Br_S in free-standing monolayer 2H-WS2 by r²SCAN+rVV10 (remark: a further charge may be stable) => q at EF = E_VBM + Eg/2 1 e
complex of Mo-site vanadium and a neighboring hydrogen adatom in freestanding single-layer 2H-MoS2 by r²SCAN+rVV10 => q at EF = E_VBM + Eg/2 0.00 e
V in place of Se in free-standing 2H-WSe2 (monolayer) by rev-vdW-DF2 => q at EF = E_VBM + Eg/2 0.00 e